First-principles data

Crystal & System & Theory & Remark & Lower bound on log₁₀(r_Mo,ox/r_SiO$_{2}$) for oxidized Mo at 150 °C & Lower bound on log₁₀(r_Mo,ox/r_SiO$_{2}$) for oxidized Mo at 250 °C & Lower bound on log₁₀(r_Mo,ox/r_SiO$_{2}$) for oxidized Mo at 350 °C & log10 of the oxidized-Mo/SiO$_{2}$ uptake rate ratio, upper limit, at 150 °C & log10 of the oxidized-Mo/SiO$_{2}$ uptake rate ratio, upper limit, at 250 °C & log10 of the oxidized-Mo/SiO$_{2}$ uptake rate ratio, upper limit, at 350 °C \\
\hline
Mo native oxide (a-MoO$_{3}$ model, OH density 4.1 nm⁻²) versus a-SiO$_{2}$ (OH density 4.1 nm⁻²) & initial uptake of Mo(C6H6)2 with no inhibitor, precursor at 10 Pa & transition-state theory on r2SCAN+rVV10 (no better than guessing on published processes) & this method missed its lab check on sticking probabilities; first steps on ideal surfaces, not a film's selectivity; one patch of a glass that a learned potential made; the limits are for a further step that takes 1 s or no time; the slab has a lower form; this approach missed its lab check on selectivity; uptake on SiO2 may be too low; uptake on oxidised Mo may be too high & 4.4 & 4.4 & 4.4 & 7.3 & 9.4 & 10.7 \\